Calculated properties

formula, symmetry, system, functional, remark, result
tetragonal TiAlN2, #141, "C_i diffusion, resting state: C_N + kicked-out N", r2SCAN meta-GGA, not checked against measurements; by separate channels that join only at a higher energy, diffusion barrier in the (001) plane without zero-point correction 1.98 eV; ZPE-corrected diffusion barrier in the (001) plane 1.92 eV
hexagonal Ti2AlC, #194, "Ar_i diffusion, Ar kicks out Al and takes its lattice site en route", r2SCAN meta-GGA, "not checked against measurements; one hop wasn't confirmed by a DFT saddle, so a barrier may be higher; a lower path may have been missed", diffusion barrier in the (001) plane without zero-point correction 0.61 eV; ZPE-corrected diffusion barrier in the (001) plane 0.59 eV
Ta2C, P-3m1, "Cl migration by the interstitial mechanism, at rest Cl takes a site of C and pushes that atom out", r2SCAN meta-GGA, "not checked against measurements; the lowest interstitial has a host atom off its site, which may take a high barrier to reach; in the undisturbed crystal it would dissolve less, bind to vacancies more strongly and perhaps move faster; one hop wasn't confirmed by a DFT saddle, so a barrier may be higher; reaching this path from the most stable site may cost more", diffusion barrier in the (001) plane without zero-point correction 2.33 eV; ZPE-corrected diffusion barrier in the (001) plane 2.33 eV
hexagonal WC, #187, "S_i diffusion, resting state: S_C + kicked-out C", r2SCAN+rVV10 on rescaled r2SCAN geometries, "not checked against measurements; the small cell strains the saddle, raising its energy; a lower path may have been missed", diffusion barrier in the (001) plane without zero-point correction 4.24 eV; activation energy for migration in the (001) plane including r2SCAN zero-point energy 4.21 eV